DFT results

Within rev-vdW-DF2, the band of the Si-H stretch of SiH bonded to C and two Si (one mode per cell) at the reacting site after the step SiH2Cl2(g) → SiHCl2* + H* (at the two atoms of one dimer (bare Si and bare C)) on bare Si(001)-2×1 (in-plane cell area of 2.4 nm²) (remark: the product may have lower forms) is found to have a harmonic frequency ω of 2090 cm^-1. A pair made of carbon substituting for silicon and gallium substituting for silicon in low quartz (SiO2) (charge 0, C1 symmetry, local vibrational mode: the 2nd highest of 2) was studied in RPBE at r²SCAN's lattice (remark: its lab check passed, but had no case like this), where its harmonic frequency ω equals 1332 cm^-1. C on O's site next to Lu on Hf's site in monoclinic HfO2 in P21/c (charge +2, at a 3-fold site of O, C1 symmetry, local vibrational mode: the 2nd highest of 2, mainly a stretch of O-C) was studied in RPBE at r²SCAN's lattice (remark: its lab check passed, but had no case like this), where its harmonic frequency ω equals 885 cm^-1. Within DFT-r2SCAN, C on Si's site next to C on Si's site in beta-Si3N4 in P63/m (charge -4, C1 but nearly Cs symmetry, local vibrational mode: the 5th highest of 5 found about its light atoms, in a phonon gap) (remark: its lab check passed, but had no case like this; the structure may be metastable in r2SCAN; further local modes may be missing; may lie within the host's longitudinal optical band) is found to have a harmonic frequency ω of 754 cm^-1. Within DFT-PBEsol, the band of the bend of CH bonded to three Si (4 modes per cell) at the reacting site before the step H* + H* → H2(g) (at two neighbouring atoms of a step's edge (C-H and C-H); with very narrow terraces) on H/4H-SiC(0001) with bilayer steps (in-plane cell area of 2.6 nm²) is found to have an intensity-weighted harmonic frequency ΣI_iω_i/ΣI_i of 916 cm^-1. Within r²SCAN+rVV10, the band of the bend of OH bonded to two Al and Mo (the 3rd highest in wavenumber of 4 such; one mode per cell) at the reacting site after the step O-H* + MoOCl4 → O-MoOCl3* + HCl on (0001)-oriented α-Al2O3 with a hydroxylated surface (15.3 bridging OH sites/nm²) (in-plane cell area of 1.4 nm²) (remark: such values missed their lab check in r2SCAN+rVV10; the product may have lower forms) is found to have a harmonic frequency ω of 885 cm^-1 and a harmonic wavenumber ν̃ of the deuterated analogue (D instead of H) of 685 cm^-1.